DFT (PBE) gives a sheet of SnS (strained +3% along both in-plane axes) a conduction band minimum below the vacuum level of 3.26 eV.
DFT (PBEsol) gives Nb2Ru4CuAl3 (Amm2) (under biaxial strain of -1.6% in the (010) plane) a density of states N(E) averaged over approximately EF ± 0.2 eV of 0.554 states/eV per atom, a strain energy of 8.475 meV per atom and an average in-plane stress (σxx + σyy)/2 (tensile > 0) of -6.011 GPa.
DFT (r2SCAN) predicts that Hf3N2O3 (Cmcm) has a direction-averaged hole mass mh (harmonic mean) of 0.947 m_e.
LAK predicts that GeMoCSn (R3m) (remark: doubtful: it includes the strain energy of another functional's geometry) has a formation energy of 0.74 eV/atom.